β-Si3N4 (P63/m), Ta on Si's site, charge +1
functional: r2SCAN + T-matrix
remark: not checked against measurements; the defect's scattering is probably a little low; a charged defect's resonance can depend on the cell's size; this method makes the pure crystal's conductivity far too high
frequency of the lowest phonon-scattering resonance, sharp or broad, determined from scattering phase shifts: 3.3 THz

rhombohedral ZnInGaO4 (R3m), Ag_In defect, ordered model, neutral, 2 unpaired electrons
functional: PBEsol (partly with r2SCAN force constants) + T-matrix
remark: not checked against measurements; leaves out scattering by the defect's spin or reorientation; the change in the bonds probably reaches beyond the atoms calculated; the real, disordered material conducts heat much less well
frequency of the lowest phonon-scattering resonance, sharp or broad, determined from scattering phase shifts: 3.3 THz

zinc-blende GaAs, Sr_Ga defect, charge -1, Sr relaxed off the site
functional: HSE06 (partly with r2SCAN force constants) + T-matrix
remark: not checked against measurements; the defect's scattering is probably a little low; a charged defect's resonance can depend on the cell's size; from a small supercell, whose images affect the defect strongly
frequency of the lowest phonon-scattering resonance, sharp or broad, determined from scattering phase shifts: 1.1 THz

4H-SiC (P63mc), interstitial Mg, 4H polytype, charge +2
functional: HSE06 (partly with r2SCAN force constants) + T-matrix
remark: not checked against measurements; the defect's scattering is probably a little low; a charged defect's resonance can depend on the cell's size; from a small supercell, whose images affect the defect strongly
frequency of the lowest phonon-scattering resonance, sharp or broad, determined from scattering phase shifts: 8.4 THz

rutile SnO2, Ge_Sn defect, neutral
functional: r2SCAN + T-matrix
remark: not checked against measurements
frequency of the lowest phonon-scattering resonance, sharp or broad, determined from scattering phase shifts: 4.2 THz

cubic diamond (C), Zn_i defect, charge +2
functional: r2SCAN + T-matrix
remark: not checked against measurements
frequency of the lowest phonon-scattering resonance, sharp or broad, determined from scattering phase shifts: 4.3 THz